Computed values

Calculations on the aqueous Ga(OH)F(H₂O)-OGa(OH)₂(H₂O) + HF₂⁻ reaction (Ga–O cleavage, Ga₂O₃ cluster model) (with 3 extra explicit water molecules and 1 M etchant, route where the new group first attaches to the metal) with r²SCAN-D4/SMD//B3LYP-D4 (remark: this method missed its lab check; includes the metal's uptake of water; the metal may hold too few waters; forms with a further bridge, which can be much lower, were left out) yield a Gibbs free energy of the product complex relative to the separated reactants at 25 °C of -56.6 kJ mol⁻¹.
Calculations on an O atom (bonded to 2 In and 2 Zn at 1.94 to 2.21 Å) in amorphous In-Ga-Zn-O (In:Ga:Zn = 5:1:6) (non-defective cell, melt-quench realization 5) with LAK on r²SCAN geometries (remark: such values missed their lab check; a learned potential made the glass) yield a nuclear quadrupole coupling constant C_Q of ¹⁷O of 1.77 MHz.
Calculations on Ca impurity in MoN (Pnma) (chemical-potential range limited by precipitation of the pure elements or by vacancies forming spontaneously, without other compounds as competing phases) with PBEsol on r²SCAN geometries (remark: the same calculation in r2SCAN missed its lab check; the perfect host can distort, which makes this less sure; this route is in doubt) yield a Mo-rich equilibrium activation enthalpy of diffusion via V_Mo, with its most stable site as the zero of energy of 3.86 eV and an activation energy for Mo-vacancy-mediated diffusion at equilibrium under N-rich conditions, referenced to the most stable site of 2.79 eV.
Calculations on the ligand transfer O* + Hacnac → O-H* + acnac* (acnac = 4-iminopent-2-en-2-olate), which hands acnac to a top Mg atom (originally bonded to 5 O) on adsorbate-free MgO(100) (1.41 nm² supercell) with r²SCAN+rVV10 (remark: not checked against measurements) yield a binding energy of the reactant on the surface before reaction (negative if bound) of -1.15 eV and an E_product − E_reactants, with the surface in its lowest-energy form found of -1.00 eV.
Calculations on Ti(NMe2)4 adsorbed on bare Cu(100) (coverage 0.99 per nm², intact) with rev-vdW-DF2 yield a shortest Ti(adsorbate)-Cu(surface) bond length of 2.98 Å.
Calculations on Ti substituting for Cu at the coincidence interface of Al-terminated θ-CuAl₂(001) with TiN(001) (0.72 nm² of interface per solute atom, surface cell ratio 1:4, relative rotation 0°, residual TiN strain 0.3% / 0.3%) with RPBE (remark: not checked against measurements; an idealized interface, with no sites tried inside the TiN) yield a segregation energy at the most stable site, relative to a substitutional site in bulk CuAl₂ (negative = favorable segregation) of -0.40 eV.
Calculations on a Si dangling bond (backed by two Si and one O) near the interface of HfO2 on Si(001) (0.6 Å into the Si from interface 2, the lower (001) face of Si against HfO2, total charge 0, reaction: Si• + H2O → Si-OH + H) with RPBE (remark: one path at one site in one model; the released atom ends up bonded, not free; the start was held apart, and is no minimum; the path dips below its start; not checked against measurements) yield an energy of the reaction-path starting point relative to the neutral dangling bond and H₂O at infinite separation of 0.45 eV.
Calculations on oxygen interstitial (O_i) in amorphous In-Zn oxide with In:Zn = 1:1 (site-averaged value) with r2SCAN meta-GGA (remark: a learned potential made the glass; not checked against measurements; it may sooner change its charge at most sites; a lower hop is often missed) yield a lowest single-hop barrier (charge 0, the O-O bond passes to another pair of O) of 1.13 eV.
With r2SCAN meta-GGA, we obtain for a Mg substitutional on Si complexed with a Cl substitutional on C in 4H-SiC (lowest-energy structure taken separately for each charge) (remark: not checked against measurements) a minimum principal component of the elastic dipole tensor, charge state +1, Fermi level at the valence band maximum (positive for expansion) of 16.6 eV, an elastic dipole P_mid (intermediate eigenvalue, positive for outward expansion of the crystal), charge +1, E_F = VBM of 23.3 eV and a highest principal component of the elastic dipole tensor, P_max (charge state +1, Fermi level at the valence band maximum, positive for expansion of the host) of 26.8 eV.
With rev-vdW-DF2, we obtain for the reaction HI* + O* → OH* + I* on Si-terminated Mo5Si3(110) a d(I–H) at the transition state for the bond being cleaved of 1.77 Å, a length of the forming H-O bond in the transition state of 1.73 Å, a rigid-slab imaginary frequency at the first-order saddle point, given as a positive number of 292 cm^-1, a transition-state net Bader charge of the adsorbate of -1.24 e and a ZPE correction to E_a,fwd of -0.03 eV.
Calculations on an In atom (bonded to 5 O; to 6 O without the defect; 2.57 Å from the defect) at an O vacancy with one H 2.5 Å away (charge -1; as H on metal; the missing O was bonded to 4 In; the metals nearest to the vacant site are In at 1.6 Å, In at 1.9 Å, In at 2.4 Å, In at 2.6 Å and Zn at 3.6 Å) in amorphous In-Zn oxide (In:Zn = 2:1) with HSE06 on r²SCAN geometries (remark: such values missed their lab check, which had only other elements; a learned potential made the glass; it may ionize in a larger cell; metals trap two of the electrons, and in HSE06 such forms are almost never as stable as charge +1) yield a ¹¹⁵In nuclear quadrupole coupling constant (C_Q) of 301 MHz.
With r²SCAN on HSE06 geometries, we obtain for a Cr substitutional on Sn in rutile SnO₂ (charge -1, spin 3/2, about D2h symmetry, nucleus: O with 1 Cr at 2.02 Å and 2 Sn at 2.03 to 2.04 Å, 2.02 Å from the atom with the most spin, mean of 4 alike) (remark: in a test radical the isotropic part was over 25% off the all-electron value) a ¹⁷O isotropic hyperfine coupling constant of 1.25 MHz and a uniaxial hyperfine constant b of the oxygen-17 nucleus (A∥ = a + 2b) of -1.21 MHz.
With ωB97M-V/SMD//B3LYP-D4, we obtain for the Si-O acid hydrolysis step in wet etching of Zr silicate with aqueous H₃O⁺ (cluster model SiF₃-OZr(OH)₃) (3 added explicit waters, c(etchant) = 1 mol/L, along the associative path) (remark: this method missed its lab check; includes the metal's uptake of water; the metal may hold too few waters; forms with a further bridge, which can be much lower, were left out) a relative Gibbs energy of the pre-reactive complex (25 °C, separated reactants as zero) of -55.3 kJ mol⁻¹, a Gibbs free energy of the first transition state (Si-O bond formation and H transfer) relative to the separated reactants at 25 °C of -13.8 kJ mol⁻¹, a Gibbs energy change from the separated reactants to the first intermediate (adduct) at 25 °C of -45.3 kJ mol⁻¹, a G_rel of the 2nd TS (H transfer, 25 °C, reference: reactants at infinite separation) of 1.7 kJ mol⁻¹, a ΔG(IM2) relative to isolated reactants (adduct, T = 25 °C) of -29.7 kJ mol⁻¹ and a Gibbs free energy of TS3 (Si-O bond cleavage) relative to the separated reactants at 25 °C of -11.6 kJ mol⁻¹.
Calculations on interstitial C in monoclinic ZrO2 (P21/c) (net spin 0 μB at charge +2 and 1 μB at charge +1) with r2SCAN meta-GGA (remark: one charge is never the lowest (negative U); this method missed its lab check) yield a transition level ε(2+/1+) measured from the VBM of 2.84 eV and a transition level ε(2+/1+) measured down from the CBM of 1.32 eV.
With r2SCAN meta-GGA, we obtain for diffusion of the pair of substitutional S and a vacancy on Si sites along the coincidence interface of tetragonal WSi2(110) with Ta-terminated WC-type TaN(0001) (surface cell ratio 4:9, misorientation 0.2°, ε1 = 3.1% and ε2 = 2.3% in TaN) (remark: this method missed its lab check; an idealized interface) a segregation energy referenced to the identical defect in bulk WSi₂ (negative values favor segregation) of -2.10 eV.
With r²SCAN+rVV10, we obtain for Sc on Mg's site in MgZnSe2 (P-4m2) (an ordered alloy) a nearest-neighbour Sc–Se distance, charge state +1 of 2.58 Å, an off-center distance of the Sc dopant, charge state +1 of 0.01 Å, a nearest-neighbour Sc–Se distance, charge state 0 of 2.62 Å and an off-center distance of the Sc dopant, charge state 0 of 0.01 Å.